First-principles data

Ge5Si9 [C2]
functional: r²SCAN
conduction-band effective mass: 0.27 m_e

Hf3Si3N8 [P-6]
functional: GLLB-SC
conduction-band effective mass: 0.45 m_e

PbB2SnO6 [R-3]
functional: LAK
conduction-band effective mass: 0.52 m_e

caesium hexafluoroarsenate [R-3]
functional: LDA
conduction-band effective mass: 0.97 m_e